compound; space group; case; theory; remark; substitution energy [eV]
SrRuSi3; I4mm; As substituting for Si (4-fold site), 1 in 27; PBEsol; -; -0.13
cubic Ba2WInO6; Fm-3m, No. 225; lanthanum replacing barium, 1/8 substitution; SG4; doubtful: it includes the strain energy of another functional's geometry; 0.60
tetragonal Y2CuZnAs2O2; P-4m2, No. 115; gallium replacing zinc, 1/4 substitution; r2SCAN+SOC; doubtful: it includes the strain energy of another functional's geometry; -0.13
tetragonal TaRuPd2; P4/mmm, No. 123; manganese replacing ruthenium, 1/8 substitution; HSE06; doubtful: it includes the strain energy of another functional's geometry; -0.09
tetragonal niobium monoarsenide; I4_1md, No. 109; manganese replacing arsenic, 1/18 substitution; r2SCAN; doubtful; 3.99
tetragonal YAgTe2O8; I-4, No. 82; niobium replacing tellurium (site 1 of 2), 1/8 substitution; optB86b-vdW; doubtful: it includes the strain energy of another functional's geometry; -5.97
orthorhombic Si8C7Ge; Pmm2, No. 25; nitrogen replacing carbon (site 2 of 5), 1/14 substitution; r2SCAN; -; 0.05
monoclinic hafnium tritelluride; P2_1/m, No. 11; iodine replacing tellurium (site 1 of 3), 1/24 substitution; MACE-MPA-0 (machine-learned potential); doubtful: it includes the strain energy of another functional's geometry; 0.08